orthorhombic TaPt$_2$ (Immm, orthorhombic) by r²SCAN → density 20.01 g/cm³, mean distance to the nearest neighbour 2.791 Å, lattice constant a 2.837 Å, lattice constant b 3.915 Å, lattice constant c 8.536 Å, mean distance from the Pt site to its 12 nearest neighbours 2.819 Å